Calculated properties

## Ba₂SrIrO₆ (barium strontium iridium oxide) (#12)
PBE results
magnetization M: 0.00 Bohr magnetons per atom

## As4 F12 O4 (#21)
r2SCAN+D4 results
magnetization M: 0.00 Bohr magnetons per atom

## Cs2NaSb (Cmcm)
PBE results
magnetization M: 0.00 Bohr magnetons per atom

## Cs₂KScF₆ (cesium potassium scandium fluoride) (#225)
r²SCAN results
magnetization M: 0.00 Bohr magnetons per atom

## H1 O4 Ta1 V1 (#4)
r2SCAN+rVV10 results
magnetization M: 0.00 Bohr magnetons per atom

## LaCu₃O₄ (lanthanum copper oxide) (#223)
PBE results
magnetization M: 0.00 Bohr magnetons per atom

## chalcopyrite-type ZnSnP₂
r²SCAN results
magnetization M: 0.00 Bohr magnetons per atom

## KTi4As5 (P-6m2)
PBEsol results
magnetization M: 0.00 Bohr magnetons per atom

## Fe2 O12 Si3 Sr3 (#230)
r²SCAN results
magnetization M: 0.00 Bohr magnetons per atom

## Li2HfI6 (R3)
r2SCAN+rVV10 results
magnetization M: 0.00 Bohr magnetons per atom

## RbBF4 (Pnma)
r2SCAN+rVV10 results
magnetization M: 0.00 Bohr magnetons per atom

## Bi1 Po1 Rh1 (#198)
r2SCAN+rVV10 results
magnetization M: 0.00 Bohr magnetons per atom

## CsO (cesium oxide) (#139)
r2SCAN+U results
magnetization M: 0.00 Bohr magnetons per atom

## intermetallic GdLuAl₆ (#225)
r²SCAN results
magnetization M: 0.00 Bohr magnetons per atom

## TaNi₂Te₃ (tantalum nickel telluride) (#11)
r2SCAN+rVV10 results
magnetization M: 0.00 Bohr magnetons per atom

## Ba1 F8 Xe1 (#89)
HSE06 results
magnetization M: 0.00 Bohr magnetons per atom

## Ba1 N2 Si1 (#15)
r2SCAN+rVV10 results
magnetization M: 0.00 Bohr magnetons per atom

## intermetallic Zr₅ZnGa₂ (#63)
r²SCAN results
magnetization M: 0.18 Bohr magnetons per atom

## BaNi₂V₂O₈ (barium nickel vanadium oxide) (#148)
r2SCAN+U results
magnetization M: 0.00 Bohr magnetons per atom

## beta-VTeO₄ (#14)
r2SCANh results
magnetization M: 0.17 Bohr magnetons per atom

## KNaRh₄As₄ (potassium sodium rhodium arsenide) (#123)
r²SCAN results
magnetization M: 0.00 Bohr magnetons per atom

## Fr1 Po6 Sn2 Tl1 (#1)
r²SCAN results
magnetization M: 0.00 Bohr magnetons per atom

## Th₃Re₅Si₅ (thorium rhenium silicide) (#38)
r²SCAN results
magnetization M: 0.00 Bohr magnetons per atom

## KSb₂ (potassium antimonide) (#12)
r2SCAN+rVV10 results
magnetization M: 0.00 Bohr magnetons per atom